Calculated properties

| formula | system | functional | remark | IP [eV] |
|---|---|---|---|---|
| Sb2SeTe2 | substitutional S on the Se site in a sheet, 1 out of 7 | PBEsol | doubtful | 5.07 |